Task: estimate the r²SCAN result for HgNb<sub>15</sub>N<sub>16</sub> [Fmm2, #42].
Answer: computed band gap 0.00 eV

Task: estimate the r²SCAN result for Ir<sub>5</sub>Ge<sub>7</sub> [I4mm, #107].
Answer: computed band gap 0.00 eV

Task: estimate the HSE06 result for La4Al2O9 [P21/c].
Answer: computed band gap 5.75 eV

Task: estimate the HSE06 result for K<sub>4</sub>Nb<sub>2</sub>O<sub>7</sub> [C2/m, #12].
Answer: computed band gap 5.53 eV

Q: What does r²SCANh give for ilmenite-type manganese metastannate?
A: The computed band gap is 2.14 eV.

Task: estimate the HSE06 result for ordered inverse spinel magnesium indium oxide [P4<sub>1</sub>22, #91].
Answer: computed band gap 3.05 eV

Q: What does HSE06 give for Pb2HfZrO6 [R3]?
A: The computed band gap is 4.10 eV.

Q: What does HSE06 with spin-orbit coupling give for BiThTe [P4/nmm, #129]?
A: The computed band gap is 0.00 eV.

Q: What does G0W0 with spin-orbit coupling give for CaPbAl<sub>4</sub>O<sub>8</sub> [P2<sub>1</sub>, #4]?
A: The computed band gap is 5.88 eV.

Q: What does an optimally tuned hybrid with spin-orbit coupling give for ZnAl<sub>2</sub>GeN<sub>4</sub> [I-42m, #121]?
A: The computed band gap is 4.71 eV.

Task: estimate the HSE06 result for Ba<sub>3</sub>AlAs<sub>3</sub> [Cmce, #64].
Answer: computed band gap 1.25 eV

Q: What does HSE06 give for Tl2ZnSnTe4 [I-42m]?
A: The computed band gap is 0.78 eV.